Calculated properties

intermetallic CrRh₂Zn (Fm-3m) by DFT-PBE -> net magnetic moment 0.00 μB/atom
intermetallic V₄WRu₃ (Im-3m) by r²SCAN+rVV10 -> net magnetic moment 0.16 μB/atom
Cs₃OCl (P6₃/mmc) by r²SCAN+rVV10 -> net magnetic moment 0.00 μB/atom
intermetallic Ra₄AuHg₂Tl (R-3m) by DFT-PBEsol -> net magnetic moment 0.00 μB/atom
barium strontium indium oxide Ba₂SrIn₂O₆ (I4/mmm) by r²SCAN+rVV10 -> net magnetic moment 0.00 μB/atom
copper magnesium telluride Cu₂MgTe₂ (P-3m1) by DFT-PBE -> net magnetic moment 0.00 μB/atom
Y2MgPt (Fm-3m) by DFT-r2SCAN -> net magnetic moment 0.00 μB/atom
α-Zn2V2O7 (C2/c) by r²SCAN+rVV10 -> net magnetic moment 0.00 μB/atom
alpha-BeCl₂ (Ibam) by DFT-r2SCAN -> net magnetic moment 0.00 μB/atom
barium gallium germanide BaGaGe (P-6m2) by DFT-r2SCAN -> net magnetic moment 0.00 μB/atom
SrAg2Bi2 (P4/nmm) by DFT-r2SCAN -> net magnetic moment 0.00 μB/atom
intermetallic Li₆SrIr₃ (P-62m) by DFT-r2SCAN -> net magnetic moment 0.00 μB/atom